First-principles data

At the SCAN level, PbCd3S2Te2 in #156 (same cell size and shape as HgCd3S2Te2) shows a theoretical band gap of 0.85 eV.

At the DFT-PBEsol level, manganese nickel oxide (MnNi2O6) in #162 shows a theoretical band gap of 0.46 eV.

At the DFT-r2SCAN level, magnesium lead tin telluride (MgPbSn2Te4) in #10 (+3% (001) biaxial strain) (remark: doubtful: the gap is so narrow that the bands may be crossed or inverted) shows a theoretical band gap of 0.11 eV.

At the HSE03 level, ZrTa2Nb3 intermetallic in #123 shows a theoretical band gap of 0.00 eV.